DFT results

| Crystal | Symmetry | Functional | Second-order elastic constant C11 [GPa] | Second-order elastic constant C12 [GPa] | Second-order elastic constant C13 [GPa] | Second-order elastic constant C33 [GPa] | Second-order elastic constant C44 [GPa] | Second-order elastic constant C66 [GPa] |
|---|---|---|---|---|---|---|---|---|
| Ti3WRh2 | P4/mmm | r²SCAN | 289 | 199 | 130 | 340 | 66.7 | 76.6 |